When the reaction W(CO)6 → W(CO)5* + CO* (dissociative adsorption) on bare Ir(111) surface (1.02 nm² cell) is calculated with r²SCAN+rVV10 (remark: other bonds change too), the d(W–C) at the TS (bond cleaved) is 2.32 Å and the minimum possible magnitude of the imaginary frequency at the saddle point is 36 1/cm.

When vanadium (V, which isn't a vacancy) on La's site in hexagonal La2O3 (P-3m1) (net spin 2 μB at charge 0 and 3 μB at charge -1) is calculated with HISS (remark: this method missed its lab check), the charge-state transition level (1-/0) referenced to the VBM is 4.70 eV and the charge-state transition level (1-/0) under the CBM is 1.19 eV.

When the reaction Si-O + H2 → Si-H + H-O of one molecule with one Si-O bond in amorphous phase of Hf2Si2O5N2 (at one 1.59 Å bond picked as typical, with the attacked Si bonded to 2 O and 2 N, and the leaving O to 1 Si and 1 Hf at an angle of 171° to the bond) is calculated with rev-vdW-DF2 on r²SCAN+rVV10 geometries (remark: not checked against measurements; a learned potential made the glass; the search is unsure in glasses with a metal), the insertion energy of the intact molecule from the gas phase to a site beside the bond in the empty glass is -0.25 eV.

We ran DFT-r2SCAN on the Mo(i) defect in sapphire (Al2O3) (net spin 2 μB at charge +2 and 1 μB at charge +1) (remark: such values missed their lab check) and found that its luminescence band width at 0 K for capture of an electron by the defect with charge +2 is 0.73 eV and its emission FWHM at 0 K for hole capture in charge state +1 is 0.74 eV.

When the SiHCl3* → SiHCl2* + Cl* reaction on CO-precovered (6.2 CO/nm²) RuSi(110) of CsCl type with Ru/Si termination (0.97 nm² cell) is calculated with rev-vdW-DF2 (remark: this method missed its lab check on clean surfaces' barriers; the surface itself rearranges; DFT didn't follow the whole path), the reverse activation energy relative to the separately adsorbed products is 1.90 eV.

We ran binary-encounter-Bethe (BEB) theory on Hartree-Fock orbitals with an ωB97M-V threshold on gaseous AlH3(AsH3) (name: (arsine)trihydridoaluminium) (remark: this method missed its lab check) and found that its σ_max (total electron-impact ionization) is 9.81 Å².

We ran r²SCAN+rVV10 on a surface Rh atom (bonded to 9 Rh, and to F of the adsorbate; level with the adsorbate-free surface's top heavy atom; one of 5 alike) beside the adsorbed product of the step WF6 → WF5* + F* on pristine Rh(111) (coverage 1.01 per nm²) (remark: the product may have lower forms) and found that its d_min(Rh–Rh) is 2.63 Å, its largest bonded Rh–Rh distance is 2.72 Å and its Rh–F bond length to the adsorbate is 2.24 Å.

We ran harmonic transition-state theory on RPBE//rev-vdW-DF2 on CCHCHO* → CHCHC* + O* on Pt(111) and found that its log10 k_fwd (s⁻¹) at 200 °C is -10.3, its log10 k_fwd (s⁻¹) at 300 °C is -6.2, its log10 k_fwd (s⁻¹) at 400 °C is -3.4 and its 300 °C reverse rate constant per site at unit coverages, log10(k/s⁻¹) is 3.5.

We ran DD-RSH-CAM on the Fe(Nb) defect in ferroelectric LiNbO3 (R3c, #161) (remark: less sure for a partly filled d or f shell; the carriers may be the host's own; a charge may not be stable; this method missed its lab check) and found that its charge-state transition level (4+/5+) referenced to the VBM is 1.63 eV and its charge-state transition level (4+/5+) under the CBM is 4.57 eV.

We ran optB88-vdW//rev-vdW-DF2 on the elementary step AlH(CH3)Cl* + * → Al(CH3)Cl* + H* on Ni2Al3(10-11) with Al termination (remark: this method puts whole depositions too far uphill) and found that its reaction energy E_rxn, non-interacting separate adsorbates is 0.26 eV.

We ran RPBE-D3//r²SCAN+rVV10 on BuSH adsorbed on bare monoclinic HfO2(-111) (coverage 0.76 per nm², intact) (remark: not checked against measurements) and found that its adsorbate binding energy Eb (more negative = stronger binding) is -1.15 eV.

When the RC for the gas-phase protolysis Mo(N(CH3)2)4 + N2H4 → Mo(N(CH3)2)3(NH2NH) + HN(CH3)2 (singlet) is calculated with ωB97M-V//ωB97X-D3(BJ) (remark: not checked against measurements), the enthalpy change from the free reactants at 298 K is -22.3 kJ/mol.

We ran PBEsol ΔSCF on r²SCAN+rVV10 geometries on a C atom (bonded to O and Co, and to 2 Ru of the surface) of intact adsorbed Co(CO)3(NO) on pristine Ru(0001) (coverage 0.99 per nm²) (remark: its lab check passed, but had no case like this; partly dissociated, with a bond stretched by over 18%) and found that its C 1s core-level binding energy relative to EF (calibrated against one experimental peak) is 285.58 eV.

When Al on Si's site next to C on Si's site in 4H-SiC (P63mc) (4H polytype, charge 0, spin 1/2, on the quasi-cubic site of Si and the quasi-cubic site of Si, about C1 symmetry, nucleus: Si with 4 C at 1.87 to 1.94 Å, 1.94 Å from the atom with the most spin) is calculated with PBEsol on HSE06 geometries, the net unpaired spin inside the atomic Voronoi polyhedron is 0.009 electrons.

When the transition state for the gas-phase protolysis reaction SiH2ClCH3 + H2 → SiH3Cl + CH4 (singlet path) is calculated with ωB97X-D3(BJ), the magnitude of the imaginary vibrational frequency is 1270 1/cm, the Si···H separation in the additional bonding contact between the reactants is 1.63 Å, the Mayer bond order (MBO) of the additional Si–H bond linking the reactants is 0.31 and the net Hirshfeld charge on the first reactant moiety is 0.03 e.

When O_As near the interface of Al2O3 on In0.5Ga0.5As(001) with As termination (4.4 Å into the In0.5Ga0.5As from interface 1, the upper As-terminated (001) face of In0.5Ga0.5As against Al2O3, at a site bonded to 2 Ga + 2 In) is calculated with DFT-r2SCAN (remark: one site in one model; shallow levels aren't counted), the stable charge from the valence band maximum to the conduction band minimum of In0.5Ga0.5As is 1 e.

When the reaction Si-CH3 + HBr → Si-Br + CH4 of one molecule with one Si-CH3 bond in hydrogenated amorphous SiC with 42 atomic percent hydrogen (simulated as Si40C44H60) (at one 1.89 Å bond picked for a low product, with the attacked Si bonded to 4 C, and the leaving C to 3 H and 1 Si at angles of 104°, 109° and 122° to the bond) is calculated with PBE0-D3(BJ) on r²SCAN+rVV10 geometries (remark: barely checked against measurements; the glass is a bond-switching model; probably about 0.2 eV too low, to judge by coupled cluster on molecules; the highest of 2 saddles; a higher saddle may lie on the way), the energy of the activated complex relative to the free gas and the bare glass is 1.52 eV and the ETS − E(lowest state of the molecule beside the bond) is 1.89 eV.

We ran HSE06-D3(BJ)//r²SCAN+rVV10 on the etch step (*N)TiF3 + H2O(g) → *NH + TiF3(OH)(g) (H2O breaking the last Ti-N back bond; once the site has reacted with 2 HF; Ti in place of the reacting Si atom; the site also has a dative bond to *NH; the site also has a dative bond to *NH2) on β-Si3N4(0001) surface with 6.0 NH2 groups and 6.0 NH groups per nm² (1.50 nm² cell) (remark: the reference surface relaxed to a lower form) and found that its theoretical gap between the highest occupied and lowest unoccupied levels of the thin slab before reaction, including surface states is 3.58 eV, its pre-reaction highest occupied energy level of the slab with respect to vacuum is -5.54 eV and its pre-reaction lowest unoccupied energy level of the slab with respect to vacuum is -1.96 eV.

We ran B3LYP-D4/C-PCM on the Si-N cleavage reaction in the SiN_x wet etch by aqueous HF (model cluster SiF3-NHSiH3) (2 further explicit waters, etchant at 1 mol/L, associative path) (remark: this method missed its lab check; rough, as its top isn't a saddle; ωB97M-V's Si-N barriers are far below those from measured etch rates) and found that its free-energy increase ΔG at 25 °C between the two states identified by ωB97M-V as setting the barrier is 46.6 kJ/mol.

We ran ωB97X-D3(BJ) on the transition state of the gas-phase abstraction W((CH3)3CN)2(N(CH3)2)2 + H → W((CH3)3CN)2(CH3NCH2)(N(CH3)2) + H2 (doublet path) and found that its length of the breaking C–H bond is 1.27 Å, its order of the breaking carbon-hydrogen bond from Mayer analysis is 0.61, its length of the forming H–H bond is 1.06 Å and its Mayer bond order of the nascent H–H bond is 0.35.

When an O atom (bonded to 2 Ga and 2 Zn at 1.91 to 2.13 Å) in amorphous Ga-Zn mixed oxide with a molar Ga-to-Zn ratio of 1:1 (defect-free, quenched sample 8) is calculated with r²SCAN with semicore states (remark: such values missed their lab check; a learned potential made the glass), the NQCC C_Q for ¹⁷O is -3.48 MHz.

When a Zn atom (bonded to 4 O at 1.93 to 2.00 Å) in amorphous In-Zn oxide (In:Zn = 1:2) (defect-free, quenched sample 6) is calculated with r²SCAN with semicore states (remark: such values missed their lab check; a learned potential made the glass), the C_Q (e²qQ/h) of ⁶⁷Zn is -5.2 MHz.

We ran rev-vdW-DF2 on the reaction Al(CH3CH(CH2)CH3)2(dmap)* → Al(CH3CH(CH2)CH3)(dmap)* + CH3CH(CH2)CH3* on Al-terminated NiAl(100) (dmap: 1-dimethylamino-2-propoxide) (remark: this method puts whole depositions too far uphill) and found that its reaction energy E_rxn, non-interacting separate adsorbates is -0.62 eV.

We ran r²SCAN+rVV10 on Ta(NMe2)5 adsorbed on bare NiSi(010), in the setting Pnma, whose b is the shortest axis (coverage 0.44 per nm², intact) (remark: the thin slab distorts; the surface is metastable, as it has a lower form; at best metastable, as a reacted form is lower in r2SCAN+rVV10) and found that its net charge of the adsorbed species by Bader partitioning is -0.01 e and its work function change upon adsorption is -1.75 eV.

We ran RPBE//rev-vdW-DF2 on the surface reaction NbBr5_ad → NbBr4_ad + Br_ad on Si-terminated NbSi2(10-12) in the presence of 16.9 coadsorbed Nb per nm² (1.53 nm² cell) (remark: the surface itself rearranges; counts from the reactant's rearranged layer; the layer is metastable; only an estimate, as no saddle converged) and found that its saddle-point energy with respect to the gaseous reactant is -4.96 eV.

When Hf on Ga's site next to Mg on Ga's site in β-Ga2O3 (C2/m) (in its lowest form at each charge) is calculated with DFT-HSE06 (remark: the supercell may bias an open shell's anisotropy; not checked against measurements), the ΔE_form at ε_vol = -1.5% (hydrostatic), q = +1, EF at VBM is 200 meV, the ΔE_form at ε_vol = +1.5% (hydrostatic), q = +1, EF at VBM is -199 meV, the E_form(ε_biax = -2%) − E_form(ε_biax = 0), (001) plane, q = +1, EF = EV is 353 meV, the E_form(ε_biax = +2%) − E_form(ε_biax = 0), (001) plane, q = +1, EF = EV is -267 meV, the ΔE^f (q = +1, EF = Ev, σ ∥ [100], ε = -1%) is 40 meV and the ΔE^f (q = +1, EF = Ev, σ ∥ [100], ε = +1%) is -36 meV.

We ran r²SCAN+rVV10 on a shorted capacitor of polar (Pca21) Hf0.5Zr0.5O2 (111) between Ir(111) electrodes (6 cation planes thick, ordered alloy, fcc Ir strained to fit the film, abrupt single-domain model, polarization counted from cubic fluorite, with 1/2 O added and 1/2 H added for each outermost cation at its top interface, polarized away from the top interface, at the interface that the polarization points toward) (remark: not checked against measurements) and found that its areal number density of film O to electrode Ir contacts is 6.6 per nm², its d_min(O_film–Ir_electrode) is 2.03 Å, its average O–Ir contact length (O in the film, Ir in the electrode) is 2.09 Å, its areal number density of film Zr to electrode Ir contacts is 15.5 per nm², its d_min(Zr_film–Ir_electrode) is 2.90 Å and its average Zr–Ir contact length (Zr in the film, Ir in the electrode) is 3.33 Å.

When an O atom (neighbours Ga at 1.82 Å (which has 4 O), In at 2.12 Å (6 O), In at 2.19 Å (5 O)) in amorphous In-Ga-Zn-O (In:Ga:Zn = 1:2:1) (defect-free, quenched sample 8) is calculated with DFT-r2SCAN (remark: not checked against measurements; a learned potential made the glass), the initial-state oxygen 1s core-electron binding energy minus its mean value in the film without defects is -0.51 eV.

We ran DFT-r2SCAN on interstitial C in Zn2SnO4 (P4122) and found that its carbon Bader net charge at a total defect charge of +4 is 2.29 e, its carbon Bader net charge at a total defect charge of +2 is 1.25 e, its carbon Bader net charge at a total defect charge of +1 is 0.52 e and its carbon Bader net charge at a total defect charge of 0 is 0.33 e.

When Cr on Zr's site in monoclinic ZrO2 (P21/c) (charge -1, spin 3/2, about C1 symmetry, nucleus: O with 1 Cr at 1.93 Å and 2 Zr at 2.02 to 2.14 Å, 1.93 Å from the atom with the most spin) is calculated with PBEsol on HSE06 geometries, the a_iso(¹⁷O) is 3.23 MHz, the axial component of the ¹⁷O hyperfine tensor, (A∥ − A_iso)/2 is 1.83 MHz, the oxygen-17 quadrupole coupling constant (QCC) is -1.90 MHz and the net unpaired spin inside the atomic Voronoi polyhedron is 0.035 electrons.

We ran DFT-HSE06 on the S(C)-Va(C) associate in cubic diamond (C) (in its lowest form at each charge) and found that its change in defect formation energy at -1.5% volumetric strain under hydrostatic deformation, charge state 0 is 39 meV, its change in defect formation energy at +1.5% volumetric strain under hydrostatic deformation, charge state 0 is -46 meV, its ΔEf at -2% biaxial strain in the (001) plane, lowest-energy defect orientation, q = 0 is 60 meV, its ΔEf at +2% biaxial strain in the (001) plane, lowest-energy defect orientation, q = 0 is -136 meV, its strain-induced shift in formation energy for the lowest-energy defect orientation, uniaxial stress along [110], -1% strain, q = 0 is -149 meV and its strain-induced shift in formation energy for the lowest-energy defect orientation, uniaxial stress along [110], +1% strain, q = 0 is -190 meV.

We ran HSE06 on r²SCAN+rVV10 geometries on a freestanding (001)-oriented Hf0.5Zr0.5O2 thin film 6 cation layers thick, cut from the ferroelectric orthorhombic Pca2_1 phase (polar axis c, Hf and Zr in alternate planes, with 1 × (O replaced by 2 Cl) on each face per 26 Å² cell, faces named by its polarization as cut) (remark: not checked against measurements; the film left that phase as it relaxed, and what it became depends on the search) and found that its E_vac(P+ face) − E_vac(P− face) is -0.21 eV.